Simulation summary

According to r2SCAN+rVV10 on rev-vdW-DF2 geometries, an ordered monolayer of the carboxylic acid C12H25NO2 (R-COOH → RCOO* + H*, R = 11-aminoundecyl, H* on a surface anion) on bare (101) surface of anatase TiO₂ (molecular coverage 5.17 nm⁻², 2 per periodic cell) (remark: this kind of calculation missed its lab check; such changes were mostly too negative) has a change in work function after coating, taken as the vacuum-level step with band bending neglected of -0.39 eV.